Calculated properties

Q: What does DFT-LDA give for Va_As^{0} (site 4 of 4) in Ba2As2Se5 (space group No. 4) (36-atom simulation cell, with respect to the elemental phases) (remark: doubtful: it includes the strain energy of another functional's geometry)?
A: The energy of formation is 1.72 eV.